DFT results

With r²SCAN+rVV10, we obtain for Pt(MeCp)Me3 adsorbed on Ru(0001), with a full layer of H in fcc hollows (coverage 0.99 per nm², intact) a net Bader charge of the adsorbate of 0.07 e and a change in surface work function due to the adsorbate of -0.15 eV.
Calculations on the BBr adsorbate on Mo(110) with rev-vdW-DF2 yield a net Bader charge of the adsorbate of -0.72 e, a ΔWF on adsorption, 1.12 nm² per adsorbate of -0.03 eV and a top harmonic vibrational frequency of the adsorbed species of 728 cm-1.